[GGA-PBEsol] diamond cubic Si [Fd-3m], (111) surface, 9.4 Å film, hydrogen-capped: slab thickness between the outermost non-H nuclei = 7.009 angstrom, shortest distance between non-H atoms = 2.347 angstrom
[GGA-PBEsol] zinc blende SiGe, (1 1 0)-oriented surface, 5.9 Å thick hydrogen-passivated film: slab thickness between the outermost non-H nuclei = 3.877 angstrom, shortest distance between non-H atoms = 2.390 angstrom
[GGA-PBE] diamond-cubic Ge [Fd-3m, No. 227], (1 1 1)-oriented surface, 13.3 Å thick hydrogen-passivated film: slab thickness between the outermost non-H nuclei = 10.69 angstrom, shortest distance between non-H atoms = 2.482 angstrom